r²SCAN+rVV10 gives SrF2 (110) on CoF2 (100) a work of separation of 0.516 J/m², a shortest distance across of 1.96 Å and an interface dipole of -1.65 eV.
r²SCAN+rVV10 with HSE06 band edges gives a Na2Te (110)/Bi12GeO20 (110) stack a valence offset (film less substrate) of 0.859 eV and a conduction offset (film less substrate) of 0.207 eV.
r²SCAN+rVV10 predicts that Cr (110) on top of LiNbO3 (11−20) has a spacing of 1.29 Å.
r²SCAN+rVV10 gives LuPd (110) on Si3Ge (112) [diamond structure (110)] (remark: this method failed a lab check: work of separation) a work of separation of 2.56 J/m².
r²SCAN+rVV10 predicts that ZnSe (110) on BaMg2Sb2 (0001), coincidence cell 2 has a work of separation of 0.639 J/m², a shortest distance across of 2.54 Å and an interface dipole of 0.918 eV.
r²SCAN+rVV10 gives Y5Si3 (0001) on In (101) a work of separation of 2.24 J/m², a shortest distance across of 2.76 Å and a contact potential of -1.70 eV.
HSE06 gives alpha-WO3 (P4/nmm) a calculated band gap of 1.74 eV. Measurements on WO3 (phase not stated) find a band gap of 2.8 eV (orthorhombic).
r2SCAN predicts that MnFeB2 (I41md) has a strain at the best match to MgO(001) that keeps its symmetry of 1.2 %, a smallest cell that fits MgO(001) within 2% of 9 Å², a strain at the best simple match to MgO(001) that keeps its symmetry of 1.2 % and a strain at the best simple match to MgO(001) of 1.2 %.
r²SCAN+rVV10 predicts that Ru5Si3 (010) on NaBr (100) has a shortest distance across of 2.68 Å and an interface dipole of 1.05 eV.
r²SCAN+rVV10 predicts that SrTiO3 (100) on AlInP2 (100) [zincblende (110)], coincidence cell 3 has a work of separation of 1.04 J/m², a shortest distance across of 1.77 Å and an interface dipole of -3.53 eV.
r2SCAN gives Ni3In (P63/mmc) a bulk modulus of 167 GPa.
r²SCAN+rVV10 predicts that NbAs2 (20-1) on MgO (100) has a shortest distance across of 3.09 Å and an interface dipole of 0.835 eV.
r²SCAN+rVV10 gives FePd (100) on rhombohedral LaAlO3 (10-14) a shortest distance across of 2.00 Å and an interface dipole of 0.181 eV.
HSE06 with spin–orbit coupling gives Si0.4375Ge0.5625/Si0.875Ge0.125 on Si0.875Ge0.125(001) an electron barrier from the first layer into the second of -0.174 eV, a hole barrier from the first layer into the second of 0.451 eV, a calculated first layer's gap of 0.794 eV and a calculated second layer's gap of 1.07 eV.
r²SCAN+rVV10 with HSE06 band edges gives PtS2 on Mo0.25W0.75Se2 (remark: this method failed a lab check: barrier for holes) a hole barrier from the lower sheet into the upper of 1.48 eV.
r2SCAN predicts that Hf9HgSn2 (P63/mmc) has a density of 13.23 g/cm³, an energy above competing phases of 44 meV/atom, a cohesive energy of 5.54 eV/atom and a states at Fermi level of 0.36 per eV per atom.